Compound  System  Method  Remark  Quadrupole coupling C_Q of ¹⁷O [MHz]
amorphous ternary oxide containing indium and gallium in a mole ratio of 1 to 5  O atom (bonded to 2 Ga; 2.91 Å from the defect) at an O vacancy holding one H (charge -1; as H on metal; the missing O was bonded to 1 In and 2 Ga; nearest metals Ga at 1.4 Å, Ga at 1.6 Å, In at 2.4 Å, Ga at 2.8 Å and Ga at 3.4 Å)  LAK on r2SCAN geometries  such values missed their lab check; a learned potential made the glass; metals trap two of the electrons, and in HSE06 such forms are almost never as stable as charge +1  3.83